Computed values

InGaZnO$_{4}$ (amorphous), O atom (bonded to 2 In, 1 Ga and 1 Zn; to 3 In, 1 Ga and 1 Zn without the defect; 2.33 Å from the defect) at an O vacancy (charge +2; the missing O was bonded to 3 In and 1 Ga; nearest metals Ga at 2.1 Å, In at 2.3 Å, In at 2.4 Å, In at 2.5 Å and Zn at 3.1 Å) by r2SCAN meta-GGA (remark: not checked against measurements; a learned potential made the glass; includes a lasting rearrangement of the glass; without the cell's charged background, about 0.2 eV higher per unit of positive charge; with the core hole its sign may differ) -> O 1s binding energy shift in the initial-state approximation, relative to the O mean in the pristine film 0.31 eV, O 1s binding energy shift in the initial-state approximation, relative to the same atom without the defect 0.22 eV